Calculated properties

Compound; Symmetry; Method; Remark; Excess enthalpy over a mechanical mixture of Amm2 Ga3BNP3 and Amm2 Al3BNP3 [meV/atom]
Al2GaBNP3; Amm2; hybrid DFT (HSE06); doubtful: it includes the strain energy of another functional's geometry; 20.38